First-principles data

With HSE06 hybrid DFT, we obtain for interstitial Au in C in Fd-3m (remark: the guest may have taken a host atom's site) a nearest-neighbour Au–C distance, charge state +2 of 1.90 Å, a nearest-neighbour Au–C distance, charge state +1 of 1.90 Å, a nearest-neighbour Au–C distance, charge state 0 of 1.87 Å and a nearest-neighbour Au–C distance, charge state -1 of 1.87 Å.